Sc5In2N7 (C2/m) | optB88-vdW | hole effective mass (harmonic mean over directions): 0.503 mₑ